Simulation summary

When a (10-11) slab of Rh4Sb3Te5 (space group R3) is calculated with PET-MAD, the E_ads(CO2, molecular) (MLIP energies and geometries) is -0.25 eV.